DFT results

Formula; Symmetry; Case; Functional; Remark; Result
MoSi2; I4/mmm; decohesion between adjacent (100) planes, C11b structure, with a stepped cut in a cell of 3.20 × 15.63 Å; PBEsol on rescaled r2SCAN geometries; not checked against measurements; work of cleavage into two relaxed surfaces with the energetically most favourable structure found at the r2SCAN level 5.67 J/m2
Ru; P63/mmc; cleavage along a (0001) plane doped with Ti at Ru sites, 3.95 Ti per nm² or 1 per 4 primitive cells of the plane, neutral cell, cut between atomic planes 2.13 Å apart; r2SCAN; not checked against measurements; relaxed work of separation W_sep (both surfaces combined) 5.60 J/m2
Cu; Fm-3m; cleavage along a (111) plane doped with Hf at Cu sites, 4.52 Hf per nm² or 1 per 4 primitive cells of the plane, neutral cell, cut between atomic planes 2.06 Å apart; RPBE on rescaled r2SCAN geometries; not checked against measurements; relaxed work of separation W_sep (both surfaces combined) 2.14 J/m2
InSb; F-43m; decohesion between adjacent (110) planes, cut between atomic planes 2.32 Å apart, with In and Sb outermost on both sides; r2SCAN; not checked against measurements; "relaxed work of separation W_sep in the 1×1 surface cell (both surfaces combined) 0.885 J/m2; ideal work of separation W_sep to create two unrelaxed surfaces 1.571 J/m2; ideal cleavage strength (rigid separation) 9.64 GPa; separation δ at maximum traction 0.69 angstrom; unrelaxed work of separation per bond broken 1.49 eV"